Calculated properties

Within PET-OMAD-S (machine-learned potential), a sheet of W2Te3S is found to have a mixing enthalpy ΔH_mix with respect to WTe2 and WS2 in the same 2D structure of 9.682 meV/atom. A sheet of W3Te4S2 was studied in PET-OMat-S (machine-learned potential) (remark: doubtful: the cell and its end members may not have kept one structure), where its mixing enthalpy ΔH_mix with respect to WTe2 and WS2 in the same 2D structure equals 6.62 meV/atom.